DFT results

YHf2NbO8 (I-4), on the lattice of ScHf2NbO8 | HSE06 | theoretical VBM–CBM gap: 5.1 eV